Calculated properties

compound	space group	method	electronic permittivity	refractive index	birefringence	reflectance below the gap	electronic polarisability [Å³ per formula unit]
MoTeO6	R-3	HSE06	5.64	2.37	0.063	0.166	14.0